Simulation summary

Ta₃MoCo₂Cu₂ (P4mm) by PBEsol+SOC -> density of states within about 0.2 eV of the Fermi level 0.917 states/eV per atom, largest spin moment on one atom 0.693 μB, largest orbital moment on one atom, in size 0.067 μB